bare Mo(110), surface Mo atom (bonded to 10 Mo, and to C of the adsorbate; level with the adsorbate-free surface's top heavy atom; one of 2 alike) beside intact adsorbed CpH, coverage 0.89 per nm²
functional: PBEsol ΔSCF on r²SCAN+rVV10 geometries
remark: its lab check passed, but had no case like this
Mo 3d5/2 binding energy (referenced to the Fermi level, calibrated to one measured line): 227.66 eV
Mo 3d5/2 chemical shift referenced to the substrate's own Mo 3d5/2 line: -0.23 eV